1. VSSe, sheet, -1% biaxial strain in its plane: PW91 largest atomic spin magnetic moment 0.880 μB
2. AuAlSe2 in P63/mmc: PBEsol+D3 C44 -2.48 GPa
3. InAlS3 in R-3, #148: PET-OMAD-S (machine-learned potential) arithmetic mean of the Voigt and Reuss shear moduli 35.93 GPa, Young's modulus E in the Hill approximation 94.82 GPa, C11 149.2 GPa, C12 68.28 GPa, C13 54.24 GPa, C33 138.6 GPa
4. Ge2BiGaTe5 in R3m: rev-vdW-DF2 formation energy per atom -0.1 eV atom⁻¹
5. CsGaF4 in I-4m2, #119: PBE calculated electronic band gap 5.6 eV
6. LaYAl2O6 in R32, -0.5% biaxial strain in the (0001) plane: PBE strain energy 0.860 meV per atom, average in-plane stress (tensile positive) -2.250 GPa
7. Pd2Si in P-62m, at 5 GPa: PBE density of states within about 0.2 eV of the Fermi energy 0.228 states/eV per atom
8. ordered WSe1.5S0.5 in R3m, #160: rev-vdW-DF2 energy relative to the ordered Cm structure -0.342 meV per atom
9. ordered Ga0.25Al0.75N in P3m1, #156, +3% biaxial strain parallel to (0001), zero out-of-plane strain: MACE-MPA-0 (machine-learned potential) strain energy 26.86 meV per atom, average in-plane stress (tensile positive) 12.54 GPa
10. ordered W0.5Mo0.5STe in Cm, #8, (100) in-plane biaxial strain of +1.5%: rev-vdW-DF2 electron effective mass 0.55 m_e
11. LaVO3 in Pm-3m, #221: HSEsol (remark: not the ground state; doubtful) largest atomic spin magnetic moment 1.772 μB [lab value: LaVO3 (phase not stated): ordered moment = 1.3 μB (for V, C-type antiferromagnetic phase, approximate)]
12. ordered YIn0.5Ga0.5S3 in P-6m2, #187: revTPSS cell volume per atom 24 Å^3/atom
13. ordered Na0.5Li0.5MgF3 in Amm2, #38, (100) in-plane biaxial strain of +2%: PBEsol+D3 strain energy 3.463 meV per atom, average in-plane stress (tensile positive) 2.488 GPa
14. TiGeSi2O8 in P3m1, #156: PBEsol cell volume per atom 20 Å^3/atom
15. ordered Na0.5Li0.5Ta0.5Nb0.5O3 in R3, #146: PBEsol (remark: doubtful) hole effective mass mh* harmonically averaged over directions 2.215 m_e
16. CuMg in Pm-3m, #221: r²SCAN (remark: without LO-TO splitting) highest Γ-point phonon frequency 245 cm⁻¹